Calculated properties

At the PBEsol level, hexagonal iron monosulfide (FeS) [P-6m2] (pressure: 12 GPa) (remark: not the ground state) shows a net magnetization of 0.93 μB/atom.